DFT results

N<sub>6</sub>Sc<sub>8</sub>Zr in R-3, No. 148, at a pressure of 3 GPa | HSE12s | density of states within about 0.4 eV of the Fermi level 0.287 states/eV per atom
wolframite NiO<sub>4</sub>W, +1% biaxial strain parallel to (010) | r2SCAN meta-GGA | magnetic moment 0.33 μB/atom
Cu<sub>4</sub>W in R-3m, No. 166, keeping the WPd<sub>4</sub> lattice | PET-OMat-S (machine-learned potential) | elastic constant C11 94.24 GPa | elastic constant C12 96.12 GPa | elastic constant C13 19.88 GPa | elastic constant C33 86.31 GPa | elastic constant C44 25.55 GPa
FeLuSi in P4/nmm, No. 129 | DFT (PBEsol) | density of states within about 0.2 eV of the Fermi level 0.857 states/eV per atom | shear modulus (Hill average) 66.56 GPa | Young's modulus (Hill average) 168.0 GPa | energy relative to the Pnma structure -26.50 meV/atom | Poisson's ratio (Hill average) 0.262 | longitudinal speed of sound in a polycrystal 4.823 km/s
TiMo3S2Se4Te2 in P3m1 | DFT (PBEsol) (remark: doubtful: the smearing may have much effect on the result) | magnetic moment 0.00 μB/atom
V5ReFe4 in P4/mmm | DFT (PBEsol) | density 9.256 g/cm³ | mean distance to the nearest neighbour 2.483 Å | lattice constant a 2.908 Å | lattice constant c 14.10 Å | mean distance from the Re site to its 8 nearest neighbours 2.561 Å
Hf<sub>5</sub>Se<sub>8</sub>Zr in P1, No. 1 | r2SCAN meta-GGA | density of states within about 0.4 eV of the Fermi level 0.444 states/eV per atom
Cr<sub>2</sub>InO<sub>6</sub>Ta in R3, No. 146 | DFT-LDA | density of states within about 0.2 eV of the Fermi level 0.386 states/eV per atom | spin polarisation near the Fermi level 70.12 % | largest spin moment on one atom 3.647 μB
La<sub>2</sub>LiMgRu<sub>2</sub>Si<sub>4</sub> in C222, No. 21 | DFT (PBEsol) | calculated band gap 0.00 eV
CuZn in Pmmn, No. 59 | RPA@r2SCAN (remark: doubtful: it includes the strain energy of another functional's geometry) | formation energy -0.07 eV/atom [measured: CuZn (β′, Pm-3m): formation enthalpy -23.45 kJ/mol (298 K)]
C<sub>2</sub>Ge<sub>6</sub>Si<sub>7</sub>Sn in R3m, No. 160, +0.8% biaxial strain parallel to (0001) | PET-OMat-S (machine-learned potential) | energy relative to the unstrained cell 1.361 meV/atom | mean in-plane stress, positive in tension 1.386 GPa
CoZn in Pmmn, on the lattice of PdZn | PBEsol+SOC | magnetic moment 0.74 μB/atom